First-principles data

3C-SiC (space group F-43m), Mn on Si's site, 3C polytype, charge -1, spin 2, about Cs symmetry, nucleus: Si with 4 C at 1.82 to 1.89 Å, 3.11 Å from the atom with the most spin, mean of 2 alike | PBEsol on HSE06 geometries (remark: the isotropic part lacks core polarization) | isotropic hyperfine constant a(²⁹Si): -6.29 MHz | ²⁹Si anisotropic HFCC A_aniso (A∥ = A_iso + 2A_aniso): -0.43 MHz
diamond cubic Si (space group Fd-3m), Bi on Si's site next to C on Si's site, charge 0, spin 1/2, about C3v symmetry, nucleus: Si with 4 Si at 2.33 to 2.36 Å, 6.46 Å from the atom with the most spin, mean of 3 alike | r2SCAN on HSE06 geometries (remark: the isotropic part lacks core polarization) | isotropic hyperfine constant a(²⁹Si): -2.10 MHz | ²⁹Si anisotropic HFCC A_aniso (A∥ = A_iso + 2A_aniso): -0.66 MHz